First-principles data

HSE06 hybrid DFT run on zinc-blende indium monophosphide, diffusion of interstitial S, q = 0 finished: migration energy Em for 3D transport = 0.97 eV
r2SCAN+rVV10 run on CdHg₂S₃ (110) [Cmc2₁], HgCdS₂ termination above Hg₂S₂, from the bulk band edges finished: conduction band minimum below the vacuum level = 5.4 eV
r2SCAN meta-GGA run on indium gallium zinc oxide [P2/m], pair made of F at an interstitial site and a N atom occupying an O lattice site, ordered arrangement of the alloy atoms (remark: N_O–F_i can rearrange into a lower defect) finished: (2-/-) level relative to the valence band maximum = 1.65 eV
HSE06 hybrid DFT run on Bi₂Te₂O₇ (010) [C2/m], Bi termination above 2 O, from the bulk band edges finished: E_vac − E_VBM = 5.7 eV
r2SCAN meta-GGA run on Mg2Ag2In [C2/c], (010) surface, ending in Mg2Ag2 over In finished: work function Φ = 3.9 eV
r2SCAN meta-GGA run on CuZr₂Sb₃ (100) [P-4m2], ZrSb₂ termination above ZrCuSb finished: work function Φ = 4.1 eV
HSE06 hybrid DFT run on BiSb₃Te₆ (0001) [R3m], Te termination above Sb, Te and Bi, from the bulk band edges finished: conduction band minimum below the vacuum level = 4.3 eV
r2SCAN meta-GGA run on Ca2Pt6B [Fm-3m], (110) surface, ending in 2 Pt over Ca2Pt2B finished: surface energy γ = 1.7 J/m^2
r2SCAN+rVV10 run on B₂TeO₅ [C2/c] finished: computed monolayer bandgap Eg = 4.52 eV, computed lowest single-layer direct bandgap = 4.55 eV, computed monolayer band gap with spin-orbit coupling = 4.48 eV
r2SCAN+rVV10 with HSE06 band edges run on ScSiTe3 [P-31m], Se on Te's site, in the growth that favours it most finished: formation energy with the Fermi level at midgap = 0.15 eV
r2SCAN+rVV10 with HSE06 band edges run on CuInTe2 [I-42d], In on Cu's site, in the growth that favours it most (remark: further charges may be stable) finished: formation energy (charge +2, Fermi level at VBM) = 0.04 eV, formation energy (charge 0, Fermi level at VBM) = 1.59 eV
r2SCAN with HSE06 band edges run on ordered In₀.₅Al₀.₅N [I-42d], Si atom occupying an Al lattice site, chemical potential limit: equilibrium with host decomposition phases finished: formation energy (charge +1, Fermi level at VBM) = -2.27 eV, formation energy (charge 0, Fermi level at VBM) = 0.24 eV
HSE06 hybrid DFT run on ZB gallium monoarsenide, pair made of a Te atom occupying an As lattice site and a Sn atom occupying a Ga lattice site finished: total magnetic moment in charge state +2 = 0 μB, total magnetic moment in charge state 0 = 0 μB
r2SCAN with HSE06 band edges run on BaMg3TiN4 [Cm], Ba vacancy, in the growth that favours it most finished: formation energy with the Fermi level at midgap = 2.45 eV
r2SCAN meta-GGA run on Al2(CN2)3 [R-3c], (01-12) surface, ending in N over C, from the bulk band edges finished: E_vac − E_VBM = 7.1 eV
r2SCAN+rVV10 run on ordered Sn₀.₅Ge₀.₅Te (0001) [R-3m], a half layer of Sn termination above Te, from the bulk band edges finished: conduction band minimum below the vacuum level = 3.8 eV